an isolated pair of neutral Sn and Tl atoms, lowest electronic state found, head-on collision, by centre-of-mass energy
functional: scalar-relativistic PBE0
remark: not checked against measurements; lacks spin-orbit coupling, which matters here
distance of closest approach (at 1 eV): 2.166 Å
distance of closest approach (at 3 eV): 2.036 Å
distance of closest approach (at 10 eV): 1.810 Å
distance of closest approach (at 30 eV): 1.564 Å
distance of closest approach (at 100 eV): 1.285 Å

bare (001) surface of C54-TiSi2, C atom (bonded to 2 H, C and S) of intact adsorbed EtSH, coverage 0.64 × 10¹⁴ cm⁻²
functional: RPBE ΔSCF on r2SCAN+rVV10 geometries
remark: its lab check passed, but had no case like this; the thin slab distorts; the surface is metastable, as it has a lower form
core-level C 1s binding energy (from the Fermi level, calibrated to one measured line): 285.69 eV

TiO2 in the amorphous state, reaction Ti-O + H2O → Ti-OH + H-O of one molecule with one Ti-O bond, for one representative 1.77 Å Ti–O bond, attacked Ti coordinated by 6 O, leaving O by 2 Ti, Ti–O–Ti angle 155°
functional: r2SCAN on r2SCAN+rVV10 geometries
remark: barely checked against measurements; a learned potential made the glass; other bonds change too; probably about 0.2 eV too low, to judge by coupled cluster on molecules; the search is unsure in glasses with a metal; the attacked bond doesn't fully break
transition-state energy (relative to the free gas and the empty glass): 1.26 eV

α-Al2O3 (space group R-3c), interstitial Si
functional: r2SCAN with HSE06 band edges
remark: a lower state may be missing; an unsure finite-size correction
zero phonon line (electron capture at charge +4): 4.11 eV
relaxation energy (electron capture at charge +4): 3.61 eV

In2O3 in the amorphous state, O atom (bonded to 4 In at 2.14 to 2.32 Å), sample 3, generated by quenching, no defect introduced
functional: HSE06 on r2SCAN geometries
remark: such values missed their lab check; a learned potential made the glass
quadrupole coupling C_Q of ¹⁷O: -2.16 MHz

gas-phase dissociative ionization e⁻ + BF3(PMe3) → BF3⁺ + PMe3 + 2 e⁻
functional: PBE0-D3(BJ)//ωB97X-D3(BJ)
remark: not checked against measurements
thermochemical threshold energy at 0 K: 15.84 eV

bare m-HfO2(001) surface, etch step CF4(g) → CF3 (on 1 Hf and 1 O) + F (on 2 Hf) (CF4 breaking its C-F bond), in-plane supercell area: 1.06 nm2
functional: rev-vdW-DF2//r2SCAN+rVV10
remark: not checked against measurements; the surface is metastable, as it has a lower form
activation barrier (from the adsorbed state): 1.42 eV
transition-state energy (relative to the separated reactants): 1.22 eV
reverse barrier: 3.81 eV
overall barrier (largest rise from any state to a later one): 1.42 eV

ZrCp(NMe2)3 adsorbed on 4H-SiC(0001), with one OH on each top Si atom, molecular adsorption, coverage 1.02 nm⁻²
functional: r2SCAN+rVV10
remark: an idealized termination
net Bader charge on the adsorbate: 0.04 e
vacuum level shift on adsorption: -0.15 eV

gas-phase reaction GeCl3(OSiH3) → GeCl3 + OSiH3
functional: ωB97M-V//PBE0-D3(BJ)
remark: not checked against measurements
bond dissociation enthalpy at 298 K: 415.5 kJ/mol
Gibbs energy of reaction at 298 K and 1 bar: 368 kJ/mol
Gibbs energy of reaction at 500 K and 1 bar: 334 kJ/mol
Gibbs energy of reaction at 700 K and 1 bar: 299 kJ/mol

elementary step cyclo[CH2CH2CHCHCH]* → CpH* + H* over Rh(211)
functional: harmonic transition-state theory on optB88-vdW//rev-vdW-DF2
remark: the same calculation in rev-vdW-DF2 missed its lab check on barriers
log10 of the forward rate constant in s⁻¹ (200 °C): 10.1
log10 of the forward rate constant in s⁻¹ (300 °C): 10.4
log10 of the forward rate constant in s⁻¹ (400 °C): 10.7
log10 of the backward rate constant in s⁻¹ (300 °C, per site at unit coverages): 6.7

an adatom of Bi on free-standing monolayer 1T-SnSe2
functional: dielectric-dependent range-separated hybrid r2SCAN
remark: a shallow level, mostly set by the cell's size; depends on the cell's size; such values missed their lab check
transition level above valence band (+1/0): 1.61 eV
transition level below conduction band (+1/0): 0.75 eV
transition level relative to the vacuum level (+1/0): -5.44 eV

bare MgO (100) substrate, surface Mg atom (bonded to 5 O, and to Cl of the adsorbate; level with the adsorbate-free surface's top heavy atom) beside intact adsorbed SiMe3Cl, coverage 0.71 × 10¹⁴ cm⁻²
functional: HSE06 ΔSCF on r2SCAN+rVV10 geometries
remark: its lab check passed, but had no case like this; at best metastable, as a reacted form is lower
core-level Mg 2p3/2 binding-energy shift (relative to the substrate's own line): 0.66 eV